{"formula": "clean Cu(111) vs. amorphous Al₂O₃ with 7.2 OH/nm²", "case": "initial uptake of dichlorobis(cyclopentadienyl)hafnium with no inhibitor, partial pressure of the precursor: 10 Pa", "xc": "transition-state theory on r²SCAN+rVV10 (no better than guessing on published processes)", "remark": "this method missed its lab check on sticking probabilities; first steps on ideal surfaces, not a film's selectivity; one patch of a glass that a learned potential made; the limits are for a further step that takes 1 s or no time; the slab has a lower form; this approach missed its lab check on selectivity; uptake on Cu(111) may be too high", "minimum log10 ratio of the uptake rate on Cu(111) to that on Al₂O₃ at 150 °C": -3.1, "minimum log10 ratio of the uptake rate on Cu(111) to that on Al₂O₃ at 250 °C": -5.4, "minimum log10 ratio of the uptake rate on Cu(111) to that on Al₂O₃ at 350 °C": -5.3, "log10(uptake rate on Cu(111) / uptake rate on Al₂O₃) at 150 °C, upper limit": 0.0, "log10(uptake rate on Cu(111) / uptake rate on Al₂O₃) at 250 °C, upper limit": 0.0, "log10(uptake rate on Cu(111) / uptake rate on Al₂O₃) at 350 °C, upper limit": -0.3}